| Crystal | System | Theory | Remark | Result |
|---|---|---|---|---|
| α-AlF$_{3}$(01$\bar{1}$2) with a single AlF$_{3}$ ad-unit | ligand transfer F* + AlCl(CH3)2 → Cl* + AlF(CH3)2, which hands Cl to the added Al atom (originally bonded to 5 F), 1.92 nm² cell | transition-state theory on RPBE//r2SCAN+rVV10 | r2SCAN+rVV10 missed its lab check on barriers; a higher saddle may lie on the way; a more strongly bound state lies off this path; the barrier may be largely the molecule's release from another site; the products lie above the transition state | base-10 logarithm of the forward rate constant in s⁻¹ at 150 °C, with the adsorbed state as the initial state 1.8; base-10 logarithm of the forward rate constant in s⁻¹ at 250 °C, with the adsorbed state as the initial state 4.2; base-10 logarithm of the forward rate constant in s⁻¹ at 350 °C, with the adsorbed state as the initial state 5.8 |
| otherwise H-covered Si(110) | reaction Ge2H6(g) → Ge2H5* + H* (dissociative adsorption) at two top atoms that surface each other across a trough (bare Si and bare Si), 1.25 nm² cell | transition-state theory on HSE06-D3(BJ)//r2SCAN+rVV10 | r2SCAN+rVV10 missed its lab check on barriers; a barrierless path may exist | base-10 logarithm of the rate constant (s⁻¹) at 800 °C, with the adsorbed state as the initial state 12.0; base-10 logarithm of the rate constant (s⁻¹) at 1000 °C, with the adsorbed state as the initial state 12.1 |
| bare W(110) | reaction H2O → OH* + H* (dissociative adsorption), 1.13 nm² cell | transition-state theory on RPBE//r2SCAN+rVV10 | r2SCAN+rVV10 missed its lab check on barriers | base-10 logarithm of the rate constant (s⁻¹) at 100 °C, with the adsorbed state as the initial state 6.3; base-10 logarithm of the rate constant (s⁻¹) at 200 °C, with the adsorbed state as the initial state 7.5; base-10 logarithm of the rate constant (s⁻¹) at 300 °C, with the adsorbed state as the initial state 8.4; base-10 logarithm of the rate constant (s⁻¹) at 400 °C, with the adsorbed state as the initial state 8.9 |
| amorphous SiO2 with 4.1 OH per nm² | reaction O-H* + O-Co(C5H5)* → (O)2Co* + CpH (later ligand exchange; following O-H* + CoCp2 → O-Co(C5H5)* + CpH; the grafted Co is bonded to one O and one OH of the surface), 1.45 nm² cell | transition-state theory on rev-vdW-DF2//r2SCAN+rVV10 | r2SCAN+rVV10 missed its lab check on barriers; a spin crossing wasn't calculated; one patch of a glass that a learned potential made; the products lie above the transition state | log k (base 10, s⁻¹), 100 °C -5.5; log k (base 10, s⁻¹), 200 °C -1.6; log k (base 10, s⁻¹), 300 °C 1.0; log k (base 10, s⁻¹), 400 °C 2.8 |
| clean silicon(001)-2×1 with its top two layers of germanium | reaction SiH2Cl2(g) → SiHCl2* + H* (dissociative adsorption) at the two atoms of one dimer (bare Ge and bare Ge), 2.36 nm² cell | transition-state theory on HSE06-D3(BJ)//r2SCAN+rVV10 | r2SCAN+rVV10 missed its lab check on barriers | base-10 logarithm of the rate constant (s⁻¹) at 800 °C, with the adsorbed state as the initial state 8.7; base-10 logarithm of the rate constant (s⁻¹) at 1000 °C, with the adsorbed state as the initial state 9.2 |
| AlN(10-10), with one NH2 on each top Al and one H on each top N | reaction N-AlMe2* + NH3 + NH3 → N-AlMe(NH2)* + CH4 + NH3 (co-reactant's ligand exchange; following N-H* + AlMe3 → N-AlMe2* + CH4; the grafted Al is bonded to one N and one NH2 of the surface), 0.93 nm² cell | transition-state theory on rev-vdW-DF2//r2SCAN+rVV10 | r2SCAN+rVV10 missed its lab check on barriers; a higher saddle may lie on the way | base-10 logarithm of the rate constant (s⁻¹) at 100 °C, with the adsorbed state as the initial state -13.0; base-10 logarithm of the rate constant (s⁻¹) at 200 °C, with the adsorbed state as the initial state -7.9; base-10 logarithm of the rate constant (s⁻¹) at 300 °C, with the adsorbed state as the initial state -4.7; base-10 logarithm of the rate constant (s⁻¹) at 400 °C, with the adsorbed state as the initial state -2.4 |
| clean (110)-oriented InAs surface | reaction Sb (adatom) + As (top layer) → Sb (top layer) + As (adatom) (an adatom's exchange into the top layer), 1.57 nm² cell | transition-state theory on HSE06-D3(BJ)//r2SCAN+rVV10 | not checked against measurements; a lower path may exist | log k (base 10, s⁻¹), 400 °C 5.6; log k (base 10, s⁻¹), 550 °C 6.8; log k (base 10, s⁻¹), 700 °C 7.6 |
| HfF$_{4}$(100) surface | ligand transfer F* + SiCl(CH3)3 → Cl* + SiF(CH3)3, which hands Cl to a top Hf atom (originally bonded to 6 F), 1.52 nm² cell | transition-state theory on r2SCAN+rVV10 | this method missed its lab check on barriers | base-10 logarithm of the forward rate constant in s⁻¹ at 150 °C, with the adsorbed state as the initial state 0.7; base-10 logarithm of the forward rate constant in s⁻¹ at 250 °C, with the adsorbed state as the initial state 3.0; base-10 logarithm of the forward rate constant in s⁻¹ at 350 °C, with the adsorbed state as the initial state 4.5 |
| β-phase Si$_{3}$N$_{4}$(0001) with surface group densities of 6.0 nm⁻² (NH$_{2}$) and 6.0 nm⁻² (NH) | reaction Hf-N-H* + Ti(NMe2)4 → Hf-N-Ti(NMe2)3* + HNMe2 (next cycle's ligand exchange; following N-H* + HfCl4 → N-HfCl3* + HCl and then N-HfCl3* + NH3 → N-HfCl2(NH2)* + HCl and then N-HfCl2(NH2)* + NH3 → N-HfCl(NH2)2* + HCl and then N-HfCl(NH2)2* + NH3 → N-Hf(NH2)3* + HCl; the grafted Hf is bonded to one N and two NH2 of the surface), 1.50 nm² cell | transition-state theory on HSE06-D3(BJ)//r2SCAN+rVV10 | r2SCAN+rVV10 missed its lab check on barriers | base-10 logarithm of the rate constant (s⁻¹) at 100 °C, with the adsorbed state as the initial state 3.4; base-10 logarithm of the rate constant (s⁻¹) at 200 °C, with the adsorbed state as the initial state 5.2; base-10 logarithm of the rate constant (s⁻¹) at 300 °C, with the adsorbed state as the initial state 6.3; base-10 logarithm of the rate constant (s⁻¹) at 400 °C, with the adsorbed state as the initial state 7.1 |
| clean Si(001)-2×1 | reaction Si2H6(g) → Si2H5* + H* (dissociative adsorption; Si2H5 goes to the C atom and H to the Si atom) at the two atoms of one dimer (bare Si and bare C), 2.36 nm² cell | transition-state theory on rev-vdW-DF2//r2SCAN+rVV10 | r2SCAN+rVV10 missed its lab check on barriers | base-10 logarithm of the rate constant (s⁻¹) at 800 °C, with the adsorbed state as the initial state 11.6; base-10 logarithm of the rate constant (s⁻¹) at 1000 °C, with the adsorbed state as the initial state 11.7 |
| a-InGaZnO$_{4}$ with 6.9 OH/nm² | reaction O-H* + O-SiH2Cl* → (O)2SiH2* + HCl (later ligand exchange; following O-H* + SiH2Cl2 → O-SiH2Cl* + HCl; the grafted Si is bonded to one O of the surface), 1.16 nm² cell | transition-state theory on RPBE//r2SCAN+rVV10 | r2SCAN+rVV10 missed its lab check on barriers; may be largely strain; one patch of a glass that a learned potential made | log k (base 10, s⁻¹), 100 °C -1.5; log k (base 10, s⁻¹), 200 °C 1.2; log k (base 10, s⁻¹), 300 °C 2.9; log k (base 10, s⁻¹), 400 °C 4.1 |
| otherwise H-covered Ge(001)-2×1 | reaction PH2C(CH3)3(g) → PHC(CH3)3* + H* (dissociative adsorption) at the two atoms of one dimer (bare Ge and bare Ge), 2.56 nm² cell | transition-state theory on RPBE//r2SCAN+rVV10 | r2SCAN+rVV10 missed its lab check on barriers | base-10 logarithm of the rate constant (s⁻¹) at 300 °C, with the adsorbed state as the initial state 7.0; base-10 logarithm of the rate constant (s⁻¹) at 400 °C, with the adsorbed state as the initial state 7.9; base-10 logarithm of the rate constant (s⁻¹) at 500 °C, with the adsorbed state as the initial state 8.6 |
| amorphous HfO$_{2}$ film surface carrying 6.7 fluorine atoms per nm² | ligand transfer F* + Ga(NMe2)3 → NMe2* + GaF(NMe2)2, which hands NMe2 to a top Hf atom (originally bonded to 5 F and 1 O), 1.19 nm² cell | transition-state theory on r2SCAN+rVV10 | this method missed its lab check on barriers; a higher saddle may lie on the way; a lower path may exist; one patch of a glass that a learned potential made; the products lie above the transition state; the surface is metastable, as it has a lower form | base-10 logarithm of the forward rate constant in s⁻¹ at 150 °C, with the adsorbed state as the initial state -8.7; base-10 logarithm of the forward rate constant in s⁻¹ at 250 °C, with the adsorbed state as the initial state -4.5; base-10 logarithm of the forward rate constant in s⁻¹ at 350 °C, with the adsorbed state as the initial state -1.6 |
| bare Ru(0001) | reaction NMe2* → MeN=CH2* + H* (ligand's decomposition on a metal; following HNMe2 → NMe2* + H), 1.01 nm² cell | transition-state theory on r2SCAN+rVV10 | - | log k (base 10, s⁻¹), 100 °C 8.4; log k (base 10, s⁻¹), 200 °C 9.4; log k (base 10, s⁻¹), 300 °C 10.0; log k (base 10, s⁻¹), 400 °C 10.5 |
| H-covered InN(0001)-2×2 with N adatoms | reaction H* + H* → H2(g) (recombinative desorption) at an adatom and the nearest rest atom (N-H and In-H), 1.30 nm² cell | transition-state theory on RPBE//r2SCAN+rVV10 | r2SCAN+rVV10 missed its lab check on barriers | log k (base 10, s⁻¹), 400 °C -4.7; log k (base 10, s⁻¹), 550 °C -1.3; log k (base 10, s⁻¹), 700 °C 1.0 |
| α-Al$_{2}$O$_{3}$(0001), hydroxylated, 15.3 bridging OH groups/nm² | reaction O-H* + HfBr4 → O-HfBr3* + HBr (first ligand exchange), 1.37 nm² cell | transition-state theory on ωB97M-V//r2SCAN+rVV10 | r2SCAN+rVV10 missed its lab check on barriers; a lower path may exist | base-10 logarithm of the rate constant (s⁻¹) at 100 °C, with the adsorbed state as the initial state -7.7; base-10 logarithm of the rate constant (s⁻¹) at 200 °C, with the adsorbed state as the initial state -3.2; base-10 logarithm of the rate constant (s⁻¹) at 300 °C, with the adsorbed state as the initial state -0.3; base-10 logarithm of the rate constant (s⁻¹) at 400 °C, with the adsorbed state as the initial state 1.8 |